Compound; Case; Functional; Remark; Integrated IR absorption intensity per cell, polarised along the surface normal [km/mol]
hydroxylated α-cristobalite SiO2(101) (single silanols, 4.9 OH/nm²); band of the Si-O stretch of OH bonded to Hf and Si (one mode per cell) at the reacting site before the step O-HfCl3* + MeOH → O-HfCl2(OMe)* + HCl (earlier: HfCl4 binds at O-H and loses Cl as HCl), 1.6 nm² supercell; PBEsol; "not checked against measurements; less sure, as it couples to atoms that were held"; 47